## monoclinic HfSn5Se12 [#5]
r²SCAN results
calculated E_gap: 1.4 eV

## 3R-WS2 [#160], shear strain of +3.6% between the [11-20] and [1-100] directions
rVV10 results
strain energy: 6.505 meV per atom
shear stress τ: 3.113 GPa

## cubic Y2Sc6O [#225]
LDA results
electronic density of states near the Fermi level (within about 0.2 eV): 1.441 states/eV per atom

## tetragonal SrCuBr4 [#140]
PBEsol+DMFT results
calculated E_gap: 0.0 eV

## tetragonal ZrPt2Ag [#123]
HSE06 results
volume per atom: 17 Å³ per atom

## chalcopyrite ZnGeAs2 [#122], -1% uniaxial strain parallel to [100]
r²SCAN results
frequency of the lowest Γ-point optical mode (negative values denote imaginary frequencies): 74.40 cm^-1

## trigonal RbInAsH [#156]
optPBE-vdW results
me*: 0.07 m_0

## orthorhombic IrRhAl2 [#67]
GGA-PBEsol results
heat of formation: -0.7 eV/atom

## trigonal Tl2Se [#164], at the lattice parameters of In2Se
HSE03 results
frequency of the lowest Γ-point optical mode (negative values denote imaginary frequencies): 65.00 cm^-1

## tetragonal Mg6In2C [#123]
PBEsol+SOC results
calculated E_gap: 0.0 eV

## trigonal La2S2Te [#164]
GGA-PBEsol results
heat of formation: -2.1 eV/atom

## rhombohedral Tl2O6BrCl [#160]
LDA results
hole eff. mass (directional harmonic avg.): 1.511 m_0

## monoclinic YCuSnSeS2 [#9]
GGA-PBEsol results
mass per unit volume: 5.405 g/cm^3
mean nearest-neighbour distance: 2.469 angstrom
lattice parameter a: 3.907 angstrom
b: 12.91 angstrom
unit cell dimension c: 10.09 angstrom
β angle of the conventional unit cell: 90.20 degrees

## rhombohedral BaPd2Si [#166], at the lattice parameters of BaPd2Ga
r²SCAN results
remark: doubtful
bare c-axis plasma frequency ωp,c: 1.512 eV

## beta-MoB [#63], under biaxial strain of +1.2% in the (100) plane
HSE06 results
calculated E_gap: 0.0 eV
lab value: unstrained MoB (β, Cmcm): band gap 0 eV (metallic, no gap)

## cubic RbBaAs [#216]
r²SCAN results
me*: 0.25 m_0